Within rev-vdW-DF2, Co(0001) with adsorbed CH₃O is found to have a minimum bond length from adsorbed-species oxygen to surface cobalt of 1.98 Å, a C-H bond length of the adsorbed species of 1.10 Å and a C-O bond length of the adsorbed species of 1.44 Å.